Computed values

As1 O6 P1 Sn1 (No. 149), in the unit cell of SnVAsO₆ | SOGGA | electronic DOS in a window of about ±0.2 eV centered on the Fermi energy: 0.066 states/eV per atom